DFT results

With LDA, we obtain for CdAlGaTe₄ [I4̄, #82] an aggregate shear-wave velocity VS of 1.871 km s⁻¹ and a Debye temperature from elastic wave velocities of 197.4 K.

Calculations on the (110) surface of Sr2HfSiO6 [Fm-3m] (5.5 Å film) with r²SCAN yield a calculated minimum direct band gap of 2.020 eV.

Calculations on a nanosheet of Bi₂Te₂Se [R3̄m, #166] (3L) with PBE+D3(BJ) yield an ionisation energy of 5.0 eV.

Calculations on fluorine substituting for oxygen (FO) in CaRh₂O₄ [Fd3̄m, #227] (12.5% F-doped) with TASK yield a net spin magnetic moment per cell of 1 Bohr magnetons and a max. atomic spin moment ms of 0.799 Bohr magnetons.